Calculated properties

SbGaO2Se in P4mm
functional: MACE-MPA-0 (machine-learned potential)
formation energy: -1.2 eV per atom